When Cu at the (11-21)[1-100] symmetric tilt grain boundary in hcp Ru (one solute atom per 0.84 nm²) is calculated with RPBE (remark: the same calculation in r2SCAN missed its lab check), the ΔE_seg for the most stable segregation site, bulk Ru substitutional reference (negative = attractive) is -0.50 eV.